crystal & symmetry & system & theory & remark & result & experimental value \\
\hline
Co2 K1 Se2 & I4/mmm & - & MS-PBEl & doubtful: it relaxed to a cell whose proportions differ from the given one's by over 8% & average volume per atom 21.5 A^3/atom & - \\
Cu1 Ga2 Sb1 Se2 & I-4m2 & - & DFT (r2SCAN) & - & reflectance at 589 nm 28.25 %; refractive index at a wavelength of 589 nm 3.167; optical extinction coefficient at a wavelength of 589 nm 0.541; refractive index at a wavelength of 193 nm 1.524; optical extinction coefficient at a wavelength of 193 nm 2.311 & - \\
MgCo2Sn & P4/mmm & - & DFT-PBEsol & - & DOS within ~0.2 eV of EF 0.556 states/eV per atom; mean magnitude of the group velocity on the Fermi surface 2.282 10⁵ m/s; isotropic shear modulus μ (Hill approximation) 75.44 GPa; VRH Young's modulus 192.6 GPa; single-crystal elastic constant C11 253.0 GPa; single-crystal elastic constant C12 59.11 GPa & - \\
Ir1 Nb1 Si1 & Pnma & - & DFT-PBEsol & - & E_form -0.91 eV atom⁻¹ & - \\
F2 O6 P2 Ti1 & P-3 & - & SevenNet-l3i5+D3(BJ) (machine-learned potential) & - & E_form -2.60 eV atom⁻¹ & - \\
Co3 Mn3 Ni2 & Immm & biaxially strained by +1% in the (100) plane & DFT (r2SCAN) & - & magnetic moment 1.80 μB per atom & - \\
fcc Rn & - & initially FCC & PET-MAD-S 1.6+D3(BJ) (machine-learned potential) & - & K0 3 GPa & - \\
B2 Co1 Fe1 & Amm2 & biaxially strained by +2% in the (100) plane & PET-OMat-S (machine-learned potential) & - & average volume per atom 8.0 A^3/atom & - \\
Hg2 Se1 Te4 Zn3 & R3m & - & DFT (r2SCAN) & - & calculated minimum direct energy gap 0.206 eV & - \\
Al2 In3 P5 & R3m & -3% equibiaxial strain in (11-20), other strain components zero & DFT (LDA) & - & conduction-band effective mass 0.39 m_e & - \\
wurtzite ZnO & - & biaxially strained by -1.2% in the (10-10) plane & PET-OMat-S+D3(BJ) (machine-learned potential) & - & total energy per atom referenced to zero strain 2.031 meV atom⁻¹; avg. in-plane stress (+ = tension) -2.181 GPa & - \\
Bi1 Ca2 Cd1 P1 & Cmc21 & -1.5% [100] uniaxial strain & SevenNet-l3i5 (machine-learned potential) & doubtful: it relaxed to a cell whose proportions differ from the given one's by over 8% & average volume per atom 27.3 A^3/atom & - \\
C10H8N2O2Se & P-1 & - & rVV10 & - & calculated energy band gap 1.69 eV & - \\
Sc2 Se1 Te1 & R3m & R3m configuration, 55% heteroatomic pairs & DFT-PBEsol & - & DOS within ~0.4 eV of EF 0.535 states/eV per atom; configurational energy relative to the ordered R3m structure containing 40% unlike pairs 31.95 meV atom⁻¹ & - \\
Cl1 Mg1 O6 Tl1 & P312 & - & DFT (r2SCAN) & doubtful: two programs disagree under PBEsol & E_form -0.43 eV atom⁻¹ & - \\
VIrCoGe & P4mm & - & hybrid DFT (HSE06) & - & E_form -0.09 eV atom⁻¹ & - \\
Au1 Mo2 Se4 & Fd-3m & lattice fixed to that of Cr2AuSe4 & DFT (r2SCAN) & - & magnetic moment 0.71 μB per atom & - \\
Al2 O4 Zn1 & Cmcm & - & SevenNet-l3i5+D3(BJ) (machine-learned potential) & - & E_form -2.53 eV atom⁻¹ & Al2 O4 Zn1 (Fd-3m): formation enthalpy = -2071 kJ/mol (298 K) \\
S2 Ti1 & P42/nmc & - & DFT (LDA) & - & single-crystal elastic constant C33 36.04 GPa; single-crystal elastic constant C44 8.64 GPa; polycrystalline Poisson's ratio ν (Hill average) 0.300 & - \\
C2H3CuClN & P21/m & - & HSE06+D3(BJ) & - & optical absorption threshold at 10 per micron 4.782 eV; reflectance at 589 nm 8.629 %; refractive index at a wavelength of 589 nm 1.832; optical extinction coefficient at a wavelength of 589 nm 0.000; refractive index at a wavelength of 193 nm 1.588; optical extinction coefficient at a wavelength of 193 nm 0.677 & - \\
C8H6N2S6 & P21/c & under 2 GPa & DFT (r2SCAN) & - & conduction-band effective mass 0.51 m_e & - \\
Cu1 Sc1 Ti1 & P4/nmm & - & DFT (r2SCAN) & - & average volume per atom 17.4 A^3/atom & - \\
Y4Zn2Al & R-3m & - & hybrid DFT (HSE06) & - & E_form -0.26 eV atom⁻¹ & - \\
Ag3 Ge1 La3 Si2 & P-62m & - & DFT (r2SCAN) & - & single-crystal elastic constant C44 50.95 GPa; polycrystalline Poisson's ratio ν (Hill average) 0.283; polycrystalline longitudinal elastic wave velocity vl 4.224 km/s; transverse sound velocity vt of the polycrystalline aggregate 2.323 km/s; Debye temperature from elastic constants 270.3 K & - \\